Calculated properties

* SrPt3Ga6 [P21/m]: DFT (r2SCAN) mean Bader basin volume (Sr) 19.5 Å³, mean Bader basin volume (Pt) 25.0 Å³, mean Bader basin volume (Ga) 16.1 Å³
* Rb3NaBe2H8 [P-3m1, #164]: DFT (r2SCAN) mean Bader basin volume (Rb) 27.6 Å³, mean Bader basin volume (Na) 9.8 Å³, mean Bader basin volume (Be) 2.2 Å³, mean Bader basin volume (H) 14.4 Å³
* EuPuF6 [R-3m]: r2SCAN+U mean Bader basin volume (Eu) 17.2 Å³, mean Bader basin volume (Pu) 18.2 Å³, mean Bader basin volume (F) 18.5 Å³
* Li3Tl3CdI8 [R-3m, #166]: r2SCAN+rVV10 mean Bader basin volume (Li) 4.3 Å³, mean Bader basin volume (Tl) 33.2 Å³, mean Bader basin volume (Cd) 19.0 Å³, mean Bader basin volume (I) 48.2 Å³
* Tl3AgU2Te6 [C2/m]: r2SCAN+rVV10 mean Bader basin volume (Tl) 31.8 Å³, mean Bader basin volume (Ag) 22.2 Å³, mean Bader basin volume (U) 22.9 Å³, mean Bader basin volume (Te) 40.0 Å³
* CaAg2Ga [R-3m, #166]: DFT (r2SCAN) mean Bader basin volume (Ca) 14.9 Å³, mean Bader basin volume (Ag) 25.3 Å³, mean Bader basin volume (Ga) 21.6 Å³
* Dy2Au2Sn [P42/mnm, #136]: DFT (r2SCAN) mean Bader basin volume (Dy) 16.6 Å³, mean Bader basin volume (Au) 26.6 Å³, mean Bader basin volume (Sn) 29.2 Å³
* C18H16N2 [P-1]: r2SCAN+rVV10 mean Bader basin volume (C) 9.9 Å³, mean Bader basin volume (H) 6.5 Å³, mean Bader basin volume (N) 15.6 Å³
* Y4ScAl2 [R-3m, #166]: DFT (r2SCAN) mean Bader basin volume (Y) 22.0 Å³, mean Bader basin volume (Sc) 16.8 Å³, mean Bader basin volume (Al) 41.5 Å³
* BiCdO3 [R3, #146]: DFT (r2SCAN) mean Bader basin volume (Bi) 15.7 Å³, mean Bader basin volume (Cd) 15.1 Å³, mean Bader basin volume (O) 13.7 Å³
* thallium bismuth ditelluride [R-3m, #166]: r2SCAN+rVV10 mean Bader basin volume (Tl) 31.4 Å³, mean Bader basin volume (Bi) 27.1 Å³, mean Bader basin volume (Te) 40.1 Å³
* Rb2Sr2NpS6 [C2/m, #12]: r2SCAN+rVV10 mean Bader basin volume (Rb) 29.1 Å³, mean Bader basin volume (Sr) 19.1 Å³, mean Bader basin volume (Np) 17.3 Å³, mean Bader basin volume (S) 35.4 Å³
* Fe2GaSi [P4/mmm, #123]: DFT (r2SCAN) mean Bader basin volume (Fe) 11.2 Å³, mean Bader basin volume (Ga) 11.1 Å³, mean Bader basin volume (Si) 10.0 Å³
* MgNi5Zn4 [P4/mmm, #123]: DFT (r2SCAN) mean Bader basin volume (Mg) 5.4 Å³, mean Bader basin volume (Ni) 13.9 Å³, mean Bader basin volume (Zn) 11.2 Å³
* C14H13BN6ORuS [P-1]: r2SCAN+rVV10 mean Bader basin volume (Ru) 12.9 Å³, mean Bader basin volume (B) 1.9 Å³, mean Bader basin volume (C) 11.5 Å³, mean Bader basin volume (O) 20.5 Å³, mean Bader basin volume (N) 11.1 Å³, mean Bader basin volume (H) 7.1 Å³
* SnGe2S6 [C2/c, #15]: r2SCAN+rVV10 mean Bader basin volume (Sn) 18.1 Å³, mean Bader basin volume (Ge) 12.8 Å³, mean Bader basin volume (S) 29.2 Å³
* Sr6Si2O [P21/c]: DFT (r2SCAN) mean Bader basin volume (Sr) 23.5 Å³, mean Bader basin volume (Si) 55.1 Å³, mean Bader basin volume (O) 18.2 Å³
* Ta4Nb5Au [P4/mmm, #123]: DFT (r2SCAN) mean Bader basin volume (Ta) 18.6 Å³, mean Bader basin volume (Nb) 16.7 Å³, mean Bader basin volume (Au) 21.9 Å³
* Ni3PS [P21/m]: DFT (r2SCAN) mean Bader basin volume (Ni) 11.1 Å³, mean Bader basin volume (P) 15.1 Å³, mean Bader basin volume (S) 20.0 Å³
* Pd14CuSb [Amm2, #38]: DFT (r2SCAN) mean Bader basin volume (Pd) 15.2 Å³, mean Bader basin volume (Cu) 11.4 Å³, mean Bader basin volume (Sb) 16.1 Å³
* BaLa4Au5 [P4/mmm, #123]: DFT (r2SCAN) mean Bader basin volume (Ba) 27.6 Å³, mean Bader basin volume (La) 22.6 Å³, mean Bader basin volume (Au) 32.0 Å³
* Ge3Se2S [C2/m, #12]: DFT (r2SCAN) mean Bader basin volume (Ge) 17.5 Å³, mean Bader basin volume (Se) 26.0 Å³, mean Bader basin volume (S) 23.7 Å³
* C12H38B4N2O6 [P-1, #2]: r2SCAN+rVV10 mean Bader basin volume (C) 7.3 Å³, mean Bader basin volume (H) 7.3 Å³, mean Bader basin volume (B) 3.1 Å³, mean Bader basin volume (O) 13.0 Å³, mean Bader basin volume (N) 14.5 Å³
* Zn11In [I41/amd, #141]: DFT (r2SCAN) mean Bader basin volume (Zn) 15.1 Å³, mean Bader basin volume (In) 23.8 Å³
* LaYNpO6 [P-31c]: r2SCAN+U mean Bader basin volume (La) 19.9 Å³, mean Bader basin volume (Y) 12.8 Å³, mean Bader basin volume (Np) 14.1 Å³, mean Bader basin volume (O) 16.0 Å³
* La2MgPt2 [P4/mbm]: DFT (r2SCAN) mean Bader basin volume (La) 22.3 Å³, mean Bader basin volume (Mg) 14.7 Å³, mean Bader basin volume (Pt) 32.4 Å³
* Na2MnOsO6 [I4/m, #87]: r2SCAN+U mean Bader basin volume (Na) 7.9 Å³, mean Bader basin volume (Mn) 7.7 Å³, mean Bader basin volume (Os) 9.3 Å³, mean Bader basin volume (O) 12.7 Å³
* Y6In5Al [Cmmm]: DFT (r2SCAN) mean Bader basin volume (Y) 18.5 Å³, mean Bader basin volume (In) 33.8 Å³, mean Bader basin volume (Al) 31.8 Å³
* BiGaAl2O6 [C2/c, #15]: DFT (r2SCAN) mean Bader basin volume (Bi) 18.5 Å³, mean Bader basin volume (Ga) 9.4 Å³, mean Bader basin volume (Al) 3.4 Å³, mean Bader basin volume (O) 15.2 Å³
* La4ON2 [R-3m]: r2SCAN+rVV10 mean Bader basin volume (La) 25.4 Å³, mean Bader basin volume (O) 14.2 Å³, mean Bader basin volume (N) 16.3 Å³
* C14 zirconium dialuminide: DFT (r2SCAN) mean Bader basin volume (Zr) 17.4 Å³, mean Bader basin volume (Al) 17.7 Å³
* NiPdPtIn [F-43m, #216]: DFT (r2SCAN) mean Bader basin volume (Ni) 11.5 Å³, mean Bader basin volume (Pd) 16.3 Å³, mean Bader basin volume (Pt) 19.4 Å³, mean Bader basin volume (In) 13.7 Å³